Computed values

Ge₃Te₄ (R3̄m, No. 166), spin-orbit: if heavy by Eliashberg theory (on r2SCAN's linear response, with PBEsol's spin-orbit correction) -> coherence length ξ of the defect-free superconductor from r2SCAN, with any correction for spin-orbit interaction 59 nm, r2SCAN Fermi-surface spread of the superconducting gap Δ_k, including any spin-orbit correction 23 %, r2SCAN λ⟨ω²⟩ with spin-orbit correction where applied 99 meV²
Hf₃Si₂ (P4/mbm, No. 127), spin-orbit: if heavy by Eliashberg theory (on r2SCAN's linear response, with PBEsol's spin-orbit correction) -> coherence length ξ of the defect-free superconductor from r2SCAN, with any correction for spin-orbit interaction 1190 nm, r2SCAN λ⟨ω²⟩ with spin-orbit correction where applied 225 meV²
Nb₃Hf₃Sb₂ (R32, No. 155), spin-orbit: if heavy by Eliashberg theory (on r2SCAN's linear response, with PBEsol's spin-orbit correction) -> coherence length ξ of the defect-free superconductor from r2SCAN, with any correction for spin-orbit interaction 23 nm, r2SCAN Fermi-surface spread of the superconducting gap Δ_k, including any spin-orbit correction 28 %, r2SCAN λ⟨ω²⟩ with spin-orbit correction where applied 202 meV², thermodynamic critical magnetic field at 0 K 134 mT
Nb₄HfC₄N (I4/mmm, No. 139), spin-orbit: if heavy by Eliashberg theory (on r2SCAN's linear response, with PBEsol's spin-orbit correction) -> coherence length ξ of the defect-free superconductor from r2SCAN, with any correction for spin-orbit interaction 17 nm, r2SCAN Fermi-surface spread of the superconducting gap Δ_k, including any spin-orbit correction 28 %, r2SCAN λ⟨ω²⟩ with spin-orbit correction where applied 1594 meV²